| formula | system | theory | remark | result |
|---|---|---|---|---|
| HfO2 on SiO2 (both amorphous) | Hf atom (bonded to 6 O at 1.97 to 2.73 Å; 2.1 Å from the defect's centre; 4.8 Å into the amorphous HfO2 from the other interface) at an O vacancy (charge +1; spin moment 1 μB; 5.5 Å into the amorphous HfO2 from the interface) in a stack | r²SCAN ΔSCF on HSE06 geometries | atoms' shifts narrowly missed their lab check; one small model of the interface; the mean of any spin-split line; the frozen core made Hf's shifts 21% too large in test molecules | core-level Hf 4f binding-energy shift (relative to the mean line inside the amorphous HfO2 without the defect) -0.60 eV |
| (001)Si/HfO2 structure | Hf atom (bonded to 6 O at 2.00 to 2.21 Å; 3.8 Å from the defect's centre; 5.6 Å into the amorphous HfO2 from the interface) at an O vacancy (charge 0; 6.6 Å into the amorphous HfO2 from the interface) in a stack | PBEsol ΔSCF on HSE06 geometries | atoms' shifts narrowly missed their lab check; one small model of the interface; the frozen core made Hf's shifts 21% too large in test molecules | core-level Hf 4f binding-energy shift (relative to the same atom without the defect) -0.03 eV; initial-state part of the Hf 4f shift (relative to the same atom without the defect) 0.00 eV; final-state (screening) part of the Hf 4f shift (relative to the same atom without the defect) -0.03 eV |